According to ωB97M-V/SMD//B3LYP-D4, the third intermediate in the aqueous cleavage of the Nb-O bond of NbO(OH)2-ONbO(OH)2 (a cluster model of Nb2O5) by H2O2 (keeping its O-O bond) (3 further explicit waters, etchant at 1 mol/L, a path on which the metal first binds the new group; at this point: with the bond whole and a new group other than water on the metal) has a Wiberg bond index (WBI) for the Nb-O bond to the departing group of 0.40. At the ωB97M-V/SMD//B3LYP-D4 level, the reaction intermediate for cleavage of the Nb–O bond in NbO(OH)₂-ONbO(OH)₂ (Nb₂O₅ cluster model) by HCl in aqueous solution (3 further explicit waters, etchant at 1 mol/L, its parts already together, a path on which the metal first binds the new group; at this point: with the bond whole and a new group other than water on the metal) shows a Wiberg bond index (WBI) for the Nb-O bond to the departing group of 1.06, an IAO net charge q(Nb) of the central atom of 1.69 e, an IAO atomic charge on the departing O atom of -0.77 e and a Nb-Cl Wiberg bond order (new bond) of 0.62.